First-principles data

substitutional La at the Ta site in an amorphous Ta₂O₅ stack between TiN(001) electrodes with 5.2 extra O/nm², interface #1, 2.9 Å from the electrode's outermost atomic layer, first shell of 1 N and 6 O, 8.6×10¹³/cm²
functional: HSE06
remark: one site in one model; includes a wider rearrangement of the stack; a hybrid's energy for a metal is a doubtful reference; not checked against measurements
formation energy at the electrode's Fermi level (against double hcp La and bcc Ta): -1.71 eV